Simulation summary

| Formula | Space group | System | Method | Result | observed |
|---|---|---|---|---|---|
| trigonal Te | - | (0001) facet, thickness t = 6.0 Å | PBE+SOC | valence band maximum below the vacuum level 5.57 eV | Te (P3121): ionisation energy 4.9 eV (sum of gap and electron affinity) |
| tetragonal AgCuIn4 | I422, #97 | (100) facet, thickness t = 13.5 Å | DFT-PBEsol | work function 4.10 eV | - |
| trigonal GeSi2C2Sn | P3m1, #156 | point defect Ga_Ge, 1-in-4 replacement | DFT-PBE | DOS within ~0.4 eV of EF 0.128 states/eV per atom | - |
| LaTaO4 | Cmc21 | neutral La vacancy, 24-atom cell | DFT (LDA) | mean outward displacement of first-shell atoms from the defect site 0.101 Å; maximum host-atom displacement Δr_max 0.980 Å | - |
| Y3NbO7 | Cmcm | - | SevenNet-0 (machine-learned potential) | E_f -3.30 eV/atom | - |
| monoclinic HfZrS2Se2 | Cm, #8 | free-standing 2D crystal, number of layers: 2 | HSE06@PBE | valence band maximum below the vacuum level 6.29 eV | - |
| tetragonal Pb2CuTeO6 | I4/m, #87 | point defect N_O (1-fold site), 1-in-30 replacement | SevenNet-l3i5 (machine-learned potential) | substitutional energy 3.87 eV | - |
| beta-Ge3N4 | P63/m | (0001) surface, 7.7 Å film | DFT-PBEsol | electron affinity 5.14 eV | - |